Compound & Space group & System & Functional & Result \\
\hline
Au-Cu-In compound AuCuIn & Cmcm & +2% biaxial strain in (001), no Poisson relaxation & PBE & mean distance to the nearest neighbour 2.798 Å; shortest distance from Cu to its first shell of neighbours 2.783 Å; longest distance from Cu to its first shell of neighbours 2.874 Å \\
palladium nickel silicide (PdNiSi2) & Pmn21 & +1% [001] uniaxial strain, lateral dimensions fixed & PBEsol & mean distance to the nearest neighbour 2.339 Å; shortest distance from Pd to its first shell of neighbours 2.335 Å; longest distance from Pd to its first shell of neighbours 2.802 Å \\
niobium platinum telluride (NbPtTe4) & P2/m & cell parameters taken from VPtTe4 & PBE+D3(BJ) & mean distance to the nearest neighbour 2.717 Å; mean distance from the Nb site to its 6 nearest neighbours 2.769 Å \\
NaIn & Pmmn & on the lattice of NaCd & PBEsol & mean distance to the nearest neighbour 3.112 Å; mean distance from the In site to its 12 nearest neighbours 3.250 Å \\